Simulation summary

* SrNi$_{2}$Al$_{9}$ (space group P6/mmm), Pd$_{Ni}$, 1 in every 12 substituted: DFT-LDA density of states within about 0.4 eV of the Fermi level 0.349 states/eV per atom